Relaxed structures from a DFT study of As on Si's site near the interface of SiO2 on Si0.75Ge0.25(001) strained to Si

They can include metastable forms and reference structures, such as a clean host or a free molecule. Learned potentials proposed many of the starting structures, and made any amorphous part.

A periodic cell (AsGe20H6O69Si112, net moment 1 μB), relaxed in r2SCAN:
208
Lattice="10.8886 0 0 0 10.8886 0 0.5327 0.1803 30.2467" pbc="T T T"
O 2.832 8.225 0.124
O 8.336 2.728 0.218
Si 4.469 4.095 0.617
Si 1.683 7.115 0.559
Si 3.968 9.336 0.593
Si 1.323 1.315 0.698
Si 7.285 1.56 0.738
Si 7.474 7.41 0.745
Si 9.183 9.122 0.742
Si 9.45 3.803 0.803
Si 2.849 5.428 1.801
Si 2.867 0.076 1.945
Si 8.335 5.553 1.948
Si 5.597 8.235 1.93
Si 0.129 8.219 1.954
Si 5.723 2.771 2.054
Si 8.325 10.873 2.091
Si 0.053 2.637 2.151
Si 4.205 6.813 3.239
Si 4.225 1.443 3.322
Si 1.504 4.116 3.286
Si 1.486 9.605 3.318
Si 7.008 4.194 3.388
Si 9.703 6.847 3.363
Si 6.857 9.597 3.394
Si 9.617 1.332 3.515
Si 2.871 8.226 4.638
Si 2.871 2.814 4.692
Ge 0.142 5.458 4.745
Ge 5.531 5.495 4.731
Si 8.297 8.238 4.698
Ge 5.513 0.069 4.784
Si 8.313 2.814 4.781
Ge 0.133 10.875 4.824
Ge 1.502 1.471 6.143
Si 4.164 4.148 6.146
Ge 1.513 6.91 6.113
Ge 6.927 6.907 6.136
Si 4.141 9.566 6.135
Ge 6.911 1.481 6.17
Si 9.648 4.134 6.183
Si 9.597 9.551 6.175
Si 2.824 0.063 7.524
Si 8.275 0.075 7.536
Si 5.516 2.829 7.541
Si 2.841 5.534 7.528
Si 8.277 5.51 7.528
Si 10.977 8.23 7.524
Si 5.527 8.268 7.526
Si 10.997 2.807 7.561
Si 4.141 1.474 8.876
Si 9.6 1.461 8.914
Si 1.469 4.188 8.895
Si 6.898 4.168 8.897
Si 4.17 6.919 8.905
Si 9.607 6.896 8.892
Si 1.446 9.6 8.879
Si 6.891 9.627 8.892
Si 8.252 8.27 10.248
Ge 5.487 0.111 10.264
Ge 10.957 0.061 10.284
Si 8.245 2.839 10.289
Si 2.842 2.87 10.263
Ge 5.517 5.526 10.297
Ge 10.948 5.518 10.293
Si 2.815 8.295 10.275
Ge 1.458 1.523 11.636
Ge 6.82 1.526 11.707
Si 4.145 4.195 11.733
Si 9.554 4.194 11.708
Ge 1.461 6.922 11.693
Ge 6.901 6.931 11.702
Si 9.556 9.598 11.671
Si 4.125 9.668 11.686
Si 10.931 2.838 13.017
Si 5.472 8.303 13.03
Si 10.916 8.255 13.047
Si 8.159 10.953 13
Si 2.829 0.209 13.058
Si 2.811 5.554 13.123
Si 8.238 5.555 13.14
Si 5.487 2.915 13.184
Si 9.478 1.491 14.273
Si 1.386 9.716 14.261
Si 1.398 4.155 14.414
Si 6.854 9.584 14.408
Si 9.609 6.905 14.507
Si 4.158 6.997 14.465
Si 4.116 1.562 14.557
Si 6.857 4.28 14.596
Si 10.8 10.98 15.548
Si 2.773 8.499 15.66
Ge 5.565 0.128 15.794
Si 8.294 2.847 15.821
Si 8.262 8.303 15.826
Si 2.862 3.104 15.913
Ge 10.838 5.357 15.866
Ge 5.604 5.826 16.016
O 0.802 1.238 16.306
O 1.672 7.849 16.704
Si 7.199 1.212 17.125
Si 4.079 9.742 17.107
Si 9.429 9.879 17.066
Si 3.901 4.715 17.192
O 2.183 2.818 17.445
Si 1.304 6.502 17.519
Ge 7.059 7.148 17.542
Si 0.702 2.182 17.62
O 8.314 10.988 17.63
Si 9.639 3.532 17.707
O 2.707 5.696 17.811
H 3.214 10.659 17.91
O 10.274 9.199 18.303
O 6.399 1.891 18.38
O 4.528 3.849 18.421
O 9.45 4.964 18.587
Si 5.441 8.564 18.589
H 8.968 2.6 18.667
O 0.515 1.177 18.878
O 6.99 4.371 19.028
Si 5.859 3.246 19.087
Si 8.048 5.576 19.196
As 10.531 7.626 19.171
O 6.012 9.811 19.507
O 4.721 7.534 19.654
Si 10.992 1.234 20.435
O 0.679 8.299 20.472
O 5.528 2.936 20.616
O 9.398 1.042 20.708
O 8.122 5.912 20.814
O 0.552 2.681 20.978
Si 5.77 10.243 21.053
O 4.691 0.536 21.248
O 0.863 10.893 21.174
Si 4.739 7.492 21.277
Si 4.623 2.102 21.645
O 3.096 2.578 21.595
O 1.769 4.901 21.619
Si 11.188 9.426 21.581
O 7.181 10.733 21.639
O 9.563 9.543 21.734
O 5.766 6.377 21.822
O 3.244 7.143 21.758
O 5.207 8.94 21.837
Si 8.751 10.951 21.832
Si 1.689 3.297 21.935
Si 7.243 5.849 22.203
Si 2.51 5.971 22.579
O 7.129 4.327 22.757
O 0.946 9.05 23.006
O 5.287 2.374 23.093
O 8.959 0.725 23.288
O 1.209 3.008 23.447
O 3.648 5.121 23.355
O 7.826 6.772 23.416
O 1.513 6.593 23.684
Si 6.351 3.364 23.81
H 1.78 3.258 24.18
Si 0.755 7.94 24.161
O 10.094 7.594 24.353
O 7.405 2.442 24.607
Si 8.27 1.08 24.698
Si 8.642 7.088 24.791
O 5.54 4.279 24.881
Si 4.103 5.017 24.894
O 7.311 10.724 25.138
O 4.213 6.493 25.529
O 1.333 8.495 25.55
O 2.916 4.146 25.585
O 9.485 1.341 25.732
O 8.761 5.713 25.657
O 7.994 8.249 25.742
O 5.505 8.794 25.947
H 2.844 10.48 26.003
Si 6.978 9.47 26.112
O 0.869 2.688 26.392
Si 4.629 7.605 26.633
Si 2.176 9.341 26.641
Si 10.267 2.199 26.847
Si 2.154 3.538 26.876
Si 9.042 5.135 27.145
O 9.42 3.552 27.16
O 3.3 8.309 27.24
O 3.209 2.561 27.606
O 5.376 4.119 27.641
O 7.03 10.101 27.624
O 10.281 5.986 27.792
O 5.486 6.804 27.762
O 1.171 9.91 27.782
O 5.49 1.412 27.927
O 1.742 4.755 27.85
O 7.698 5.337 28.022
O 10.461 1.183 28.099
Si 4.677 2.774 28.244
Si 6.116 5.413 28.314
Si 6.251 0.18 28.677
Si 0.636 5.532 28.74
Si 11.115 10.753 28.793
O 9.982 9.766 29.413
O 1.395 6.761 29.471
O 5.164 10.175 29.488
H 7.719 7.362 29.555
O 7.293 0.893 29.685
O 4.528 3.071 29.832
O 10.909 4.498 29.809
O 5.857 5.332 29.92
H 2.364 2.477 29.979
O 1.068 0.341 30.083

A periodic cell (AsGe20H6O69Si112, charge +1), relaxed in r2SCAN:
208
Lattice="10.8886 0 0 0 10.8886 0 0.5327 0.1803 30.2467" pbc="T T T"
O 2.846 8.208 0.135
O 8.352 2.71 0.226
Si 4.461 4.09 0.607
Si 1.696 7.101 0.571
Si 3.976 9.323 0.602
Si 1.315 1.304 0.708
Si 7.29 1.548 0.734
Si 7.477 7.386 0.749
Si 9.176 9.102 0.746
Si 9.461 3.786 0.817
Si 2.859 5.415 1.811
Si 2.866 0.056 1.945
Si 5.608 8.217 1.934
Si 5.723 2.758 2.038
Si 8.343 5.533 1.954
Si 0.133 8.203 1.951
Si 8.328 10.856 2.089
Si 0.069 2.63 2.168
Si 4.224 6.791 3.242
Si 4.236 1.422 3.313
Si 1.524 4.1 3.297
Si 1.496 9.577 3.32
Si 7.018 4.165 3.382
Si 9.719 6.825 3.362
Si 6.871 9.574 3.397
Si 9.631 1.306 3.512
Si 2.889 8.198 4.636
Si 2.892 2.789 4.692
Ge 0.16 5.439 4.747
Ge 5.551 5.468 4.73
Si 8.316 8.213 4.698
Ge 5.525 0.047 4.778
Si 8.327 2.786 4.776
Ge 0.147 10.848 4.824
Ge 1.526 1.438 6.138
Si 4.193 4.115 6.144
Ge 1.542 6.877 6.116
Ge 6.954 6.874 6.132
Si 4.163 9.535 6.13
Ge 6.932 1.447 6.166
Si 9.67 4.104 6.173
Si 9.62 9.518 6.176
Si 5.543 2.795 7.54
Si 2.872 5.492 7.528
Si 8.308 5.477 7.522
Si 5.554 8.234 7.517
Si 11.012 8.201 7.521
Si 2.849 10.917 7.519
Si 8.297 10.93 7.533
Si 0.132 2.775 7.55
Si 4.172 1.43 8.872
Si 9.629 1.427 8.903
Si 1.507 4.133 8.891
Si 6.934 4.129 8.888
Si 4.204 6.88 8.897
Si 9.651 6.858 8.881
Si 1.479 9.57 8.881
Si 6.917 9.585 8.887
Si 8.299 8.234 10.23
Ge 5.515 0.068 10.263
Si 2.866 2.802 10.27
Si 8.28 2.798 10.284
Ge 5.558 5.486 10.284
Ge 10.998 5.477 10.276
Si 2.857 8.258 10.265
Ge 10.986 10.925 10.279
Ge 1.491 1.453 11.676
Ge 6.859 1.475 11.701
Si 4.191 4.135 11.702
Si 9.616 4.145 11.684
Ge 1.51 6.881 11.677
Ge 6.968 6.882 11.676
Si 4.162 9.619 11.69
Si 9.59 9.574 11.658
Si 10.969 2.805 13.037
Si 10.953 8.224 13.011
Si 5.562 8.268 12.995
Si 8.198 10.915 13.014
Si 2.835 0.099 13.104
Si 2.882 5.505 13.084
Si 8.308 5.502 13.104
Si 5.511 2.849 13.165
Si 9.527 1.441 14.299
Si 1.404 9.579 14.344
Si 1.465 4.139 14.397
Si 4.274 6.933 14.387
Si 6.892 9.55 14.429
Si 4.131 1.49 14.541
Si 6.938 4.207 14.523
Si 9.646 6.903 14.458
Si 10.838 10.92 15.582
Si 2.828 8.266 15.654
Ge 11.058 5.567 15.837
Si 8.345 8.285 15.84
Ge 5.547 10.95 15.814
Si 8.283 2.791 15.855
Si 2.915 3.049 15.887
Ge 5.744 5.757 15.916
O 0.877 1.166 16.325
Si 9.983 3.887 17.099
Si 4.072 4.641 17.063
Si 1.822 6.752 17.092
Si 4.07 9.593 17.086
Si 9.426 9.91 17.117
Si 7.155 1.169 17.155
O 2.222 2.807 17.433
Si 0.724 2.207 17.545
Ge 7.114 7.098 17.51
O 2.962 5.713 17.63
O 8.286 10.98 17.652
H 3.192 10.471 17.915
O 4.608 3.803 18.348
O 1.248 7.548 18.398
O 6.407 1.799 18.464
O 10.175 9.378 18.483
Si 5.485 8.53 18.598
O 9.535 4.699 18.757
O 11.206 1.36 18.853
O 7.07 4.24 19.02
Si 5.867 3.178 19.101
Si 8.001 5.513 19.237
As 10.636 7.852 19.266
H 10.084 4.381 19.502
O 5.963 9.849 19.47
O 4.848 7.49 19.689
Si 10.872 1.465 20.427
O 5.476 2.973 20.628
O 0.585 8.538 20.65
O 9.28 1.323 20.715
O 0.468 2.954 20.848
O 8.123 5.837 20.838
Si 5.702 10.341 21.002
O 0.749 0.279 21.221
O 4.562 0.588 21.197
Si 4.799 7.546 21.31
O 3.006 2.693 21.535
O 1.733 5.083 21.543
O 7.072 10.965 21.549
Si 4.519 2.155 21.632
O 3.28 7.269 21.744
Si 11.081 9.712 21.696
Si 8.622 0.32 21.825
O 5.259 9.014 21.822
O 9.454 9.812 21.758
Si 1.631 3.483 21.862
O 5.795 6.425 21.899
Si 7.246 5.825 22.264
Si 2.461 6.139 22.538
O 7.083 4.302 22.793
O 5.163 2.419 23.091
O 0.823 9.357 23.128
O 8.796 0.969 23.28
O 1.085 3.178 23.344
O 3.521 5.234 23.352
O 7.898 6.746 23.423
O 1.435 6.826 23.562
Si 6.229 3.388 23.845
H 1.645 3.339 24.111
Si 0.71 8.13 24.182
O 10.063 7.744 24.398
Si 8.148 1.151 24.747
O 7.206 2.466 24.731
O 5.424 4.369 24.849
Si 8.653 7.122 24.824
Si 3.98 5.086 24.888
O 7.272 10.714 25.11
O 2.816 4.162 25.54
O 4.084 6.543 25.56
O 1.357 8.575 25.571
O 8.826 5.747 25.67
O 9.383 1.393 25.755
O 7.925 8.24 25.755
O 5.45 8.808 25.942
Si 6.925 9.477 26.109
H 2.862 10.551 26.075
O 0.822 2.664 26.378
Si 4.574 7.634 26.658
Si 2.178 9.409 26.692
Si 10.216 2.214 26.867
Si 2.103 3.532 26.854
O 9.411 3.586 27.193
Si 9.04 5.168 27.172
O 3.28 8.364 27.3
O 3.19 2.576 27.562
O 5.36 4.123 27.622
O 6.998 10.119 27.61
O 1.697 4.747 27.828
O 5.445 6.81 27.754
O 1.151 9.958 27.814
O 5.458 1.415 27.931
O 10.257 6.015 27.856
O 7.666 5.372 27.992
O 10.405 1.19 28.11
Si 4.648 2.784 28.227
Si 6.087 5.422 28.301
Si 6.232 0.191 28.68
Si 0.631 5.528 28.761
Si 11.067 10.771 28.818
O 9.949 9.755 29.414
O 1.421 6.742 29.48
O 5.164 10.173 29.499
H 7.724 7.336 29.56
O 7.29 0.901 29.671
O 4.491 3.087 29.813
O 10.929 4.481 29.829
O 5.843 5.33 29.907
H 2.361 2.434 29.962
O 0.991 0.356 30.127

A periodic cell (AsGe20H6O69Si112, charge +1), relaxed in r2SCAN:
208
Lattice="10.8886 0 0 0 10.8886 0 0.5327 0.1803 30.2467" pbc="T T T"
O 2.832 8.223 0.128
O 8.337 2.726 0.222
Si 4.469 4.093 0.614
Si 1.683 7.113 0.556
Si 3.968 9.335 0.589
Si 1.322 1.313 0.696
Si 7.286 1.558 0.736
Si 7.473 7.406 0.742
Si 9.181 9.12 0.739
Si 9.452 3.802 0.8
Si 2.849 5.426 1.801
Si 2.868 0.075 1.943
Si 8.335 5.551 1.947
Si 5.598 8.232 1.927
Si 0.128 8.218 1.953
Si 5.723 2.769 2.054
Si 8.326 10.87 2.091
Si 0.056 2.636 2.151
Si 4.205 6.812 3.234
Si 4.226 1.441 3.32
Si 1.505 4.114 3.285
Si 1.487 9.604 3.313
Si 7.008 4.192 3.384
Si 9.703 6.844 3.36
Si 6.856 9.593 3.392
Si 9.617 1.332 3.511
Si 2.872 8.224 4.635
Si 2.872 2.811 4.691
Ge 0.141 5.454 4.745
Ge 5.531 5.493 4.728
Si 8.297 8.233 4.697
Ge 5.513 0.064 4.783
Si 8.313 2.811 4.779
Ge 0.134 10.872 4.821
Ge 1.501 1.468 6.138
Si 4.164 4.148 6.141
Ge 1.511 6.908 6.107
Ge 6.924 6.905 6.132
Si 4.14 9.564 6.134
Ge 6.91 1.481 6.166
Si 9.645 4.131 6.182
Si 9.597 9.549 6.17
Si 2.822 0.059 7.523
Si 8.276 0.072 7.53
Si 5.515 2.827 7.537
Si 2.839 5.532 7.522
Si 8.274 5.508 7.525
Si 10.979 8.227 7.521
Si 5.527 8.264 7.525
Si 10.997 2.8 7.561
Si 4.138 1.475 8.869
Si 9.596 1.456 8.911
Si 1.466 4.187 8.889
Si 6.892 4.169 8.895
Si 4.162 6.918 8.899
Si 9.604 6.896 8.884
Si 1.442 9.598 8.877
Si 6.889 9.629 8.885
Si 8.252 8.271 10.241
Ge 5.485 0.11 10.255
Si 8.242 2.836 10.282
Si 2.841 2.869 10.256
Ge 5.505 5.525 10.29
Ge 10.946 5.518 10.285
Si 2.814 8.293 10.273
Ge 10.954 10.941 10.288
Ge 1.458 1.522 11.626
Ge 6.814 1.528 11.696
Si 4.135 4.196 11.733
Si 9.549 4.195 11.697
Ge 1.451 6.923 11.687
Ge 6.891 6.937 11.684
Si 9.546 9.596 11.674
Si 4.123 9.671 11.678
Si 2.828 0.207 13.049
Si 10.93 2.837 13.001
Si 5.475 8.309 13.021
Si 8.148 10.956 12.993
Si 2.802 5.564 13.12
Si 8.219 5.553 13.115
Si 10.916 8.251 13.053
Si 5.482 2.912 13.175
Si 9.481 1.492 14.254
Si 1.384 9.722 14.262
Si 1.393 4.144 14.415
Si 6.853 9.588 14.407
Si 4.112 1.562 14.547
Si 9.568 6.903 14.495
Si 4.168 6.998 14.453
Si 6.844 4.291 14.582
Si 10.799 0.101 15.543
Si 2.767 8.479 15.645
Ge 5.549 0.124 15.79
Si 8.31 2.873 15.784
Si 8.249 8.304 15.834
Si 2.867 3.094 15.913
Ge 10.804 5.348 15.85
Ge 5.606 5.831 16.017
O 0.765 1.268 16.31
O 1.643 7.74 16.611
Si 7.214 1.217 17.131
Si 4.057 9.73 17.123
Si 9.437 9.879 17.056
Si 3.914 4.702 17.191
O 2.209 2.793 17.45
O 8.328 0.108 17.62
Si 0.724 2.179 17.647
Si 1.305 6.471 17.554
Ge 7.055 7.15 17.558
Si 9.671 3.553 17.746
O 2.702 5.663 17.817
H 3.19 10.655 17.914
O 10.294 9.203 18.288
O 6.43 1.898 18.382
O 4.548 3.838 18.413
H 8.955 2.591 18.634
O 9.466 4.973 18.625
Si 5.431 8.563 18.608
O 0.522 1.165 18.888
O 7.007 4.368 19.028
Si 5.873 3.246 19.098
Si 8.05 5.58 19.22
As 10.54 7.655 19.191
O 6.001 9.819 19.505
O 4.713 7.534 19.666
Si 11.005 1.245 20.452
O 0.691 8.331 20.467
O 5.543 2.931 20.62
O 9.409 1.056 20.712
O 8.123 5.926 20.826
O 0.566 2.702 20.959
Si 5.772 10.251 21.059
O 0.877 10.911 21.198
O 4.693 0.542 21.252
Si 4.738 7.496 21.294
O 3.105 2.595 21.583
O 1.774 4.916 21.621
Si 11.199 9.444 21.6
O 7.19 10.742 21.621
Si 4.627 2.108 21.653
O 9.572 9.555 21.727
O 5.766 6.378 21.824
O 3.243 7.156 21.776
O 5.218 8.945 21.84
Si 8.757 10.962 21.836
Si 1.699 3.312 21.933
Si 7.241 5.854 22.222
Si 2.512 5.978 22.595
O 7.131 4.329 22.76
O 0.953 9.048 23.015
O 5.288 2.381 23.099
O 8.959 0.728 23.291
O 1.21 3.005 23.436
O 3.652 5.123 23.36
O 7.823 6.78 23.426
O 1.512 6.594 23.697
Si 6.355 3.368 23.819
H 1.772 3.243 24.18
Si 0.755 7.941 24.176
O 10.092 7.6 24.353
O 7.408 2.443 24.61
Si 8.27 1.079 24.706
Si 8.643 7.091 24.802
O 5.545 4.286 24.887
Si 4.105 5.017 24.902
O 7.31 10.722 25.137
O 4.21 6.494 25.535
O 2.919 4.139 25.585
O 1.33 8.499 25.562
O 9.485 1.337 25.737
O 8.763 5.713 25.66
O 7.996 8.25 25.752
O 5.505 8.794 25.948
H 2.846 10.483 26.011
Si 6.977 9.47 26.115
O 0.869 2.685 26.388
Si 4.629 7.606 26.638
Si 2.179 9.344 26.651
Si 10.268 2.199 26.85
Si 2.153 3.535 26.875
Si 9.041 5.132 27.149
O 9.422 3.551 27.163
O 3.303 8.311 27.247
O 3.205 2.558 27.61
O 5.37 4.121 27.644
O 7.03 10.102 27.626
O 1.741 4.753 27.848
O 10.278 5.986 27.798
O 5.488 6.806 27.767
O 1.176 9.911 27.795
O 5.491 1.414 27.928
O 7.697 5.333 28.024
O 10.465 1.186 28.105
Si 4.674 2.773 28.244
Si 6.115 5.413 28.315
Si 6.25 0.181 28.676
Si 0.636 5.531 28.737
Si 11.114 10.754 28.797
O 9.978 9.765 29.413
O 1.397 6.759 29.471
O 5.163 10.176 29.488
H 7.72 7.355 29.552
O 7.292 0.89 29.689
O 4.527 3.068 29.835
O 10.914 4.497 29.813
O 5.857 5.331 29.923
H 2.362 2.471 29.973
O 1.057 0.337 30.098

A periodic cell (AsGe20H6O69Si112, charge +1), relaxed in r2SCAN:
208
Lattice="10.8886 0 0 0 10.8886 0 0.5327 0.1803 30.2467" pbc="T T T"
O 2.84 8.212 0.14
O 8.351 2.719 0.235
Si 4.443 4.115 0.616
Si 1.687 7.112 0.58
Si 3.966 9.331 0.612
Si 1.307 1.303 0.703
Si 7.282 1.567 0.747
Si 7.474 7.389 0.747
Si 9.17 9.109 0.741
Si 9.462 3.791 0.828
Si 2.846 5.425 1.822
Si 2.857 0.059 1.949
Si 5.605 8.219 1.931
Si 5.714 2.775 2.04
Si 8.342 5.538 1.956
Si 0.124 8.213 1.954
Si 8.322 10.86 2.086
Si 0.07 2.628 2.17
Si 4.225 6.792 3.242
Si 4.236 1.423 3.31
Si 1.523 4.096 3.301
Si 1.496 9.577 3.321
Si 7.02 4.167 3.383
Si 9.72 6.825 3.362
Si 6.872 9.57 3.395
Si 9.635 1.298 3.51
Si 2.891 8.195 4.633
Si 2.895 2.784 4.692
Ge 0.16 5.434 4.745
Ge 5.553 5.465 4.727
Si 8.317 8.209 4.695
Ge 5.527 0.043 4.773
Si 8.331 2.779 4.768
Ge 0.151 10.842 4.823
Ge 1.534 1.427 6.135
Si 4.202 4.106 6.139
Ge 1.549 6.867 6.11
Ge 6.959 6.864 6.127
Si 4.169 9.526 6.123
Ge 6.941 1.436 6.159
Si 9.676 4.09 6.166
Si 9.631 9.505 6.17
Si 0.14 2.761 7.543
Si 5.555 2.784 7.532
Si 2.88 5.481 7.519
Si 8.314 5.46 7.51
Si 5.559 8.221 7.508
Si 11.018 8.183 7.516
Si 2.856 10.903 7.513
Si 8.315 10.919 7.52
Si 4.189 1.412 8.857
Si 9.642 1.412 8.898
Si 1.52 4.116 8.877
Si 6.948 4.114 8.883
Si 9.661 6.827 8.87
Si 4.212 6.864 8.89
Si 1.485 9.551 8.872
Si 6.943 9.564 8.862
Si 2.881 2.783 10.25
Si 8.307 8.199 10.211
Ge 5.556 10.94 10.226
Si 8.297 2.784 10.279
Ge 11.007 5.443 10.266
Ge 5.569 5.468 10.274
Si 2.86 8.238 10.256
Ge 10.997 10.903 10.273
Si 9.596 9.532 11.634
Si 4.209 9.601 11.636
Ge 1.516 1.433 11.655
Ge 6.883 1.449 11.688
Si 4.208 4.108 11.685
Si 9.641 4.109 11.693
Ge 1.51 6.85 11.663
Ge 6.98 6.855 11.674
Si 2.925 0.097 13.036
Si 10.991 2.753 13.042
Si 5.561 8.244 12.982
Si 10.957 8.197 13
Si 8.212 10.868 12.988
Si 5.529 2.818 13.148
Si 2.884 5.465 13.057
Si 8.328 5.48 13.101
Si 1.524 9.547 14.217
Si 9.555 1.339 14.288
Si 1.492 4.111 14.387
Si 4.257 6.905 14.359
Si 6.856 9.558 14.413
Si 6.973 4.144 14.503
Si 9.651 6.88 14.473
Si 4.157 1.482 14.551
Si 11.081 10.928 15.472
Si 2.805 8.222 15.641
Si 8.329 2.685 15.79
Ge 11.05 5.491 15.807
Si 8.276 8.273 15.8
Si 2.92 3.019 15.917
Ge 5.689 5.667 15.85
Ge 5.536 10.932 15.864
O 1.034 1.254 16.16
O 10.64 10.083 16.797
Si 9.988 3.775 17.049
Si 4.036 4.641 17.091
Si 1.743 6.725 17.077
Si 3.961 9.609 17.085
Si 7.191 1.148 17.173
Ge 6.878 7.185 17.372
Si 9.22 9.639 17.405
Si 0.751 2.173 17.484
O 2.259 2.788 17.485
O 2.932 5.737 17.643
O 8.256 10.915 17.738
H 3.049 10.521 17.835
O 1.061 7.56 18.324
O 6.514 1.918 18.45
O 4.696 3.913 18.391
H 9.514 4.315 18.361
Si 5.336 8.557 18.634
O 11.209 1.279 18.758
O 9.554 8.877 18.817
Si 5.959 3.266 19.125
O 7.161 4.374 19.129
Si 7.629 5.875 19.356
As 10.511 7.463 19.353
O 5.87 9.857 19.484
O 4.867 7.455 19.765
Si 10.893 1.297 20.344
O 5.573 3.02 20.646
O 9.3 1.172 20.673
O 0.369 8.21 20.748
O 0.546 2.707 20.892
O 7.824 6.172 20.929
Si 5.645 10.354 21.022
O 0.728 10.889 21.008
O 4.578 0.662 21.183
Si 4.646 7.58 21.381
O 3.086 2.78 21.515
Si 4.576 2.22 21.629
O 1.608 4.997 21.6
O 7.058 10.87 21.562
O 3.113 7.232 21.702
Si 11.012 9.533 21.667
Si 8.61 0.257 21.834
O 5.06 9.076 21.834
Si 1.628 3.38 21.879
O 9.413 9.737 21.875
O 5.593 6.523 22.141
Si 7.082 5.982 22.42
Si 2.354 6.08 22.547
O 7.047 4.425 22.851
O 5.212 2.449 23.096
O 0.844 9.271 23.081
O 8.74 1.004 23.25
O 3.47 5.228 23.348
O 1.162 3.011 23.374
O 1.37 6.751 23.622
O 7.778 6.882 23.553
Si 6.229 3.443 23.878
H 1.683 3.303 24.13
Si 0.694 8.103 24.194
O 10.037 7.771 24.43
Si 8.137 1.189 24.735
O 7.228 2.532 24.749
O 5.382 4.392 24.874
Si 3.94 5.117 24.884
Si 8.63 7.191 24.911
O 7.253 10.762 25.121
O 4.062 6.582 25.539
O 2.782 4.198 25.552
O 1.359 8.583 25.563
O 9.387 1.413 25.731
O 8.794 5.789 25.712
O 7.963 8.317 25.867
O 5.462 8.829 25.93
Si 6.918 9.533 26.135
H 2.839 10.579 26.056
O 0.803 2.688 26.392
Si 4.57 7.662 26.641
Si 2.17 9.432 26.679
Si 10.198 2.228 26.864
Si 2.08 3.559 26.863
O 9.386 3.596 27.196
Si 9.016 5.178 27.201
O 3.285 8.403 27.291
O 3.166 2.602 27.569
O 5.332 4.149 27.632
O 6.97 10.17 27.63
O 5.437 6.83 27.735
O 1.683 4.775 27.838
O 1.139 9.974 27.801
O 5.429 1.447 27.948
O 10.233 6.023 27.887
O 7.645 5.372 28.025
O 10.379 1.194 28.101
Si 4.62 2.814 28.239
Si 6.063 5.445 28.308
Si 6.202 0.229 28.701
Si 0.617 5.543 28.778
Si 11.052 10.779 28.809
O 9.941 9.756 29.408
O 1.406 6.76 29.492
O 5.141 10.2 29.514
H 7.725 7.338 29.558
O 7.267 0.931 29.687
O 4.465 3.115 29.825
O 10.934 4.484 29.845
O 5.806 5.367 29.914
H 2.357 2.431 29.957
O 0.975 0.364 30.119
